First-principles data

RPBE//r²SCAN+rVV10 gives the etch step (*CH2)SiF2(CH3) + H2O(g) → *CH3 + SiF2(CH3)(OH)(g) (H2O breaking the last Si-C back bond) on SiO₂(101) surface in the α-cristobalite phase with a silanol number of 4.9 OH/nm² (single silanols) (1.63 nm² slab model) (remark: r2SCAN+rVV10 missed its lab check on barriers) an activation energy E_a with respect to the adsorbed reactant state of 2.40 eV, a barrier height relative to the separated reactants of 2.08 eV and a reverse barrier from the adsorbed products of 2.89 eV.
r2SCAN meta-GGA predicts that Cl substituting for Al at the coincidence interface of RuAl(110) with N-terminated TiN(111) (one impurity atom per 1.64 nm², near-coincidence match of 13:21 surface cells, in-plane rotation 11.3°, misfit accommodated by straining TiN 1.7% and -1.2%) (remark: this method missed its lab check; an idealized interface, with no sites tried inside the TiN; the host has moments that may be an artifact; may not be fully relaxed) has an effect of solute on work of separation, per solute atom, Rice-Wang (positive = cohesion-enhancing, negative = embrittling), RuAl-side fracture surface carrying the solute of -2.42 eV and a change in interfacial work of separation ΔW_sep per area, solute on the RuAl side after fracture of -0.24 J/m^2.
r²SCAN+rVV10 gives polar orthorhombic (Pca21) HfO₂ (biaxial strain -3% in the (111) film plane, domain-wall-free switching along the path that swaps polar and spacer layers) (remark: this method missed its lab check; real films switch at far lower fields) an intrinsic E_c from the steepest slope of the path (forward) of 12.1 MV/cm and a backward-switching intrinsic E_c, from the steepest gradient of the energy–polarization path of 12.4 MV/cm.
RPBE//rev-vdW-DF2 predicts that SiOC(CF₃)(CHC(CF₃)(O))* → hfac* + Si* on the Rh(211) surface (hfac: hexafluoroacetylacetonate) (remark: not checked against measurements) has an energy of reaction with all species adsorbed separately of 0.58 eV.